Calculated properties

SmB5P (space group P4mm)
functional: r2SCAN meta-GGA
total magnetic moment per atom: 0.82 μ_B/atom

GeSi5 (space group P3m1)
functional: GW (G₀W₀@LDA)
calculated bandgap: 1.03 eV

Al4C3 (space group R-3m), keeping the Ga4C3 lattice
functional: AM05
calculated minimum vertical band gap: 1.808 eV

ZrPtGe (space group F-43m), pressurized to 6 GPa
functional: PBE0
calculated minimum vertical band gap: 3.269 eV